DFT results

trigonal Sn$_{9}$Si$_{2}$C (space group P3m1) (-0.8% axial strain in the [1-100] direction) was studied in DFT-r2SCAN, where its lattice constant a equals 4.298 Å, its lattice constant c equals 21.70 Å, its density equals 5.409 g/cm³, its mean distance to the nearest neighbour equals 2.571 Å, its shortest distance from C to its first shell of neighbours equals 2.204 Å and its longest distance from C to its first shell of neighbours equals 2.204 Å.
Within DFT-r2SCAN, Pb4SSeTe2 (space group Imma) is found to have a lattice constant a of 8.913 Å, a lattice constant b of 8.916 Å, a lattice constant c of 12.61 Å, a density of 7.923 g/cm³, a mean distance to the nearest neighbour of 3.098 Å and a shortest distance from S to its first shell of neighbours of 3.040 Å.
Within DFT-r2SCAN, monoclinic RbKMoCl$_{4}$Br$_{2}$ (space group C2) (-1.2% axial strain in the [001] direction) is found to have a lattice constant a of 9.863 Å, a lattice constant b of 10.07 Å, a lattice constant c of 7.299 Å, a density of 3.275 g/cm³, a mean distance to the nearest neighbour of 2.664 Å and a shortest distance from Rb to its first shell of neighbours of 3.493 Å.
Within DFT-PBEsol, SmAg2Zn (space group C2/c) is found to have a lattice constant a of 5.412 Å, a lattice constant b of 12.93 Å, a lattice constant c of 5.347 Å, a density of 8.752 g/cm³, a mean distance to the nearest neighbour of 2.745 Å and a β of the conventional cell of 118.9 °.